Calculated properties

The reaction Si-N + HF → Si-F + H-N of one molecule with one Si-N bond in H-containing amorphous SiOCN (11 at.% H, simulated as Si₄₀O₄₀N₁₈C₁₀H₁₄) (one typical site, d(Si–N) = 1.77 Å, ∠Si–N–Si = 107° and 122° to this bond, attacked Si coordination 1 O + 2 N + 1 C, leaving N coordination 3 Si) was studied in PBE0-D3(BJ) on r2SCAN+rVV10 geometries (remark: the same calculation in r2SCAN+rVV10 missed its lab check on reaction energies; the glass is a bond-switching model; the molecule splits at another bond first; the attacked bond doesn't fully break), where its net reaction energy E_rxn (reference: molecule in vacuum and empty glass matrix, negative values favorable) equals 0.34 eV.
Within rev-vdW-DF2//r2SCAN+rVV10, the reaction CH3* + H* → CH4(g) (recombinative desorption) at the two atoms of the upper terrace's last dimer (Ge-CH3 and Ge-H) on otherwise hydrogen-covered silicon (001)-(2×1) surface with SB steps in the rebonded configuration (4.73 nm² simulation cell) (remark: r2SCAN+rVV10 missed its lab check on barriers) is found to have an activation energy E_a of 2.14 eV and a ΔE‡_rev (adsorbed products) of 1.50 eV.
Within optB88-vdW//rev-vdW-DF2, HCO(ads) → CH(ads) + O(ads) on Si-terminated tetragonal WSi₂(112) (remark: not checked against measurements; the surface itself rearranges) is found to have an energy change of the surface reaction, each species adsorbed on its own of -1.43 eV.
aqueous [Co(C6H5N3)(H2O)5]²⁺ (octahedral, quartet, ligand bound by 1 ring N, protonated at ring N; ligand, in any protonation state: benzotriazole) was studied in B3LYP-D4/C-PCM with 12 explicit outer waters, where its mean length of the bonds between Co and the ligand's endocyclic N equals 2.135 Å, its average Co–OH₂ bond length equals 2.148 Å, its hydrogen-bond number N_HB (donor: solute, acceptor: outer waters) equals 11 and its number of hydrogen bonds donated to the solute by outer-shell water molecules equals 4.
Within RPBE on rescaled r2SCAN geometries, a free-standing 0.87 nm diameter [10-10] nanowire of Os (P63/mmc) (20 atoms per repeat) (remark: not checked against measurements) is found to have an E − E_bulk per atom at 0 K of 1.460 eV atom⁻¹ and an excess energy normalized by the nominal surface area at 0 K of 3.55 J/m2.
Within HSE06 on r2SCAN geometries, an O atom (neighbours Ga at 1.79 Å (which has 4 O), Ga at 1.80 Å (4 O); 2.88 Å from the defect) at an O vacancy holding one H (charge -1; as H on metal; the missing O was bonded to 1 In, 1 Ga and 1 Zn; nearest metals Zn at 2.0 Å, In at 2.1 Å, Ga at 2.2 Å, Ga at 2.6 Å and Ga at 2.9 Å) in amorphous InGaZnO₄ (a-InGaZnO₄) (remark: such values missed their lab check; a learned potential made the glass; it may ionize in a larger cell; metals trap two of the electrons, and in HSE06 such forms are almost never as stable as charge +1) is found to have a ¹⁷O QCC (C_Q) of -5.72 MHz and a quadrupolar asymmetry parameter η_Q of 0.86.
the gas-phase reaction Hf(OMe)4 + HF → HfF(OMe)3 + MeOH was studied in transition-state theory on CCSD(T)//PBE0-D3(BJ) (remark: not checked against measurements; the reactants first form a complex; the barrier from the reactants' complex may be much higher), where its decadic logarithm of the rate per molecule (s⁻¹) at T = 300 °C with 100 Pa of the co-reactant equals 6.7 and its decadic logarithm of the rate per molecule (s⁻¹) at T = 400 °C with 100 Pa of the co-reactant equals 6.2.
Within HISS + transition-state theory with a kT/h prefactor, a Si3≡Si• dangling bond near the Si₂N₂O/Si(001) interface (1.0 Å into the Si from interface 2, total charge 0, reaction: Si• + HF → Si-F + H) (remark: one path at one site in one model; a route with other bond changes is lower; the released atom ends up bonded, not free; an end point may not be fully relaxed; not checked against measurements) is found to have an order of magnitude, log10(k/s⁻¹), of the forward rate with zero-point vibrational energy correction at 125 °C of 0.1, an order of magnitude, log10(k/s⁻¹), of the forward rate with zero-point vibrational energy correction at 400 °C of 5.6, a common logarithm of the zero-point-corrected back-reaction rate in s⁻¹ at 125 °C of -7.8 and a common logarithm of the zero-point-corrected back-reaction rate in s⁻¹ at 400 °C of 0.9.
Within r2SCAN-D4/SMD//B3LYP-D4 with 12 explicit outer waters, the aqueous equilibrium [Ce(H2O)8]³⁺ + C5H7O2⁻ ⇌ [Ce(C5H7O2)(H2O)6]²⁺ + 2 H2O (ligand, in any protonation state: acetylacetonate) (remark: the same calculation in ωB97M-V/SMD missed its lab check; the method's mean absolute error on like measurements is 1.9 log units; Ce's f orbital was held fixed, which can move it by several kJ/mol) is found to have a log stability constant (log₁₀ K) at 25 °C of 8.5.
Si–Si bond cleavage by water in the presence of aqueous ethylenediamine in the Si model cluster Si(SiH₃)F₂-SiH₃ (3 extra explicit H2O, [etchant] = 1 M, associative pathway) was studied in ωB97M-V/SMD//B3LYP-D4 (remark: this method missed its lab check; in ωB97M-V/SMD it lies below a neighboring minimum, so is no barrier from that side), where its ΔG(separated reactants → TS2) at 25 °C (H transfer) equals -16.4 kJ mol⁻¹.
Within HSE06 ΔSCF on r2SCAN+rVV10 geometries, a surface Al atom (bonded to 5 O; 1.4 Å below the adsorbate-free surface's top heavy atom) beside intact adsorbed SnF4 on hydroxylated α-Al₂O₃(0001) (15.3 bridging OH/nm²) (surface coverage 0.73 nm⁻²) (remark: its lab check passed, but had no case like this; at best metastable, as a reacted form is lower; a bond of the surface opens) is found to have a ΔE_B(Al 2p3/2) relative to the substrate line of 0.47 eV.
Within rev-vdW-DF2, C_ad on the Al/Sc-terminated (111) facet of Al₃Sc (remark: this method missed its lab check; an adsorbed atom has sunk below the surface) is found to have a reaction energy of formation from gaseous CH₄ and gaseous H₂ of 1.32 eV.
outward diffusion of S at the Al-terminated RuAl(100) surface (1.4 S atoms/nm², from its most stable site up to 2.15 Å deep to that on the surface) was studied in RPBE + harmonic transition-state theory on rescaled rev-vdW-DF2 geometries and vibrations (remark: not checked against measurements; a host atom moved far off its site; metastable, as a structure with a displaced host atom lies over 1 eV lower; the saddle leads to a state with a displaced host atom), where its common logarithm of the first-order rate constant (s⁻¹) at 200 °C equals 6.3, its common logarithm of the first-order rate constant (s⁻¹) at 300 °C equals 7.4 and its common logarithm of the first-order rate constant (s⁻¹) at 400 °C equals 8.2.
An In atom (neighbours O at 2.04, 2.04, 2.05 and 2.06 Å; H at 2.10 Å; nearest metal Zn at 3.10 Å; 2.1 Å from the defect) at interstitial H (charge 0; as H on metal; nearest metals Zn at 1.7 Å, In at 2.1 Å, In at 3.0 Å, In at 3.1 Å and In at 3.2 Å) in indium zinc oxide (amorphous, 5 In per 1 Zn) was studied in LAK on r2SCAN geometries (remark: a learned potential made the glass; the structure isn't a minimum in HSE06; this form is never the stable one in HSE06), where its s-orbital spin population in the atom's PAW sphere equals -0.007 electrons, its p contribution to the atom's net spin in its projector augmented-wave (PAW) sphere equals -0.007 electrons and its spin-up minus spin-down d occupation in the atom's PAW sphere equals 0.007 electrons.
dissociative electron ionisation of an isolated IrI molecule into Ir⁺, neutral I and 2 outgoing electrons was studied in CCSD(T)//ωB97X-D3(BJ) (remark: not checked against measurements; includes a large, rough spin-orbit shift; a ground state's spin is unsure), where its E_th (thermochemical, 0 K) equals 11.23 eV.
Within r2SCAN with half a core hole, an O atom (neighbours Ga at 1.87 Å (which has 4 O), Ga at 1.94 Å (5 O), In at 2.23 Å (7 O), In at 2.29 Å (6 O)) in indium gallium oxide (amorphous, 1 In per 1 Ga) (pristine structure from quench run 4, 1 eV line broadening, absolute energy scale set by the measured peak of ZnO) (remark: not checked against measurements; a learned potential made the glass) is found to have a maximum cross-section σ_max of the 1st of 3 O K-edge absorption peaks of 1.30 Mb, an oxygen K-edge photoabsorption cross section at peak 2 of 3 of 1.11 Mb and an O K-edge absorption cross section at the 3rd of 3 peaks of 0.60 Mb.